compound  symmetry  system  functional  remark  result
B2 MnPd  -  palladium-site silver (Ag_Pd), 1 in 16  PBEsol+DMFT  -  maximum PM-phase persistent d-shell moment 3.907 Bohr magnetons; largest instantaneous d-shell magnetic moment 3.991 Bohr magnetons
SrMgPdGe2  No. 119  -  HSE06  -  electronic DOS in a window of about ±0.2 eV centered on the Fermi energy 0.261 states/eV per atom
AgAl3  No. 129  (100) face, 12.9 Å film  PBEsol  -  γ_surf 1.1 J/m^2
Li6TaBiO8  No. 42  -  HSE06  -  effective mass of electrons 1.05 m0
MgSnO2  No. 40  (100) face, 14.5 Å film  PBEsol  -  γ_surf 0.7 J/m^2
Ba2AlSiP  No. 11  -  r2SCAN+D3(BJ)  -  formation energy -0.8 eV atom⁻¹
SrPdAuAs2  -  (100) surface slab, about 9 Å thick (on the ordered crystal's own axes), with Cd for the outermost Au  HISS+SOC  doubtful  workfunction 3.8 eV
Hf3Ta2S5Se5  No. 156  -  r2SCAN+D3(BJ)  -  unit-cell parameter a 3.585 Å; cell parameter along the c axis 30.28 Å
CaZn2GaSi  -  (100) surface slab, about 8 Å thick (on the ordered crystal's own axes)  HSE06  doubtful  electronic DOS in a window of about ±0.2 eV centered on the Fermi energy 0.244 states/eV per atom
BaCaCdPAs  No. 36  -  PBEsol  doubtful  ε_s 19
AgCuIn2Se4  No. 121  -  PBEsol  -  formation energy -0.4 eV atom⁻¹
ordered Sn2CdTe2.5S0.5  No. 65  -  HSE06  -  calculated energy band gap 0.0 eV
SnSi2Ge3  C2/m  -  SevenNet-0 (machine-learned potential)  -  θ_D from elastic constants 224.2 K
TaCo4Ag  No. 216  silver-site copper (Cu_Ag), 1 in 4  LDA  -  electronic DOS in a window of about ±0.4 eV centered on the Fermi energy 1.451 states/eV per atom; spin polarization near the Fermi level -24.05 %; maximum local spin moment 0.513 Bohr magnetons
ThTlTe2Br  No. 11  (100) face, 9.1 Å film  TASK  -  electron affinity (EA) 3.7 eV
LaLuS3  No. 62  -  HSE12s  -  calculated energy band gap 3.4 eV